First-principles data

formula & space group & system & functional & result \\
\hline
Y3NiGa3Sn2(10-10) & P-62m & 18.7-Å-thick slab & HSE03 & calculated band gap E_g 0.00 eV \\
rock-salt lead selenide & - & Pb-site Zn (Zn_Pb), site fraction 1/16 & DFT (r2SCAN) & unit-cell parameter a 6.180 Å; avg. dopant–NN distance (6 neighbors) 3.011 Å; lattice volume change on a per-atom basis 0.077 % \\
Ti3CrRu4 & P4/mmm & (110) surface, 8.6 Å film & DFT (r2SCAN) & work function φ 4.63 eV \\
Co12HfTiSi8 & P-6m2 & - & DFT-PBEsol & density of states N(E) averaged over approximately E_F ± 0.4 eV 0.691 states/eV per atom; ΔH_mix relative to Co6TiSi4 (P-6m2) and Co6HfSi4 (P-6m2) 0.159 meV per atom \\